Calculated properties

Calculations on an O atom (bonded to 4 In at 2.18 to 2.33 Å) (the lower in coupling of 2 such) in amorphous In2O3 (defect-free, quenched sample 1) with DFT-r2SCAN (remark: such values missed their lab check; a learned potential made the glass; the sign means little, as η is near 1) yield an oxygen-17 quadrupolar coupling C_Q of -2.64 MHz and an EFG asymmetry parameter η of 0.96.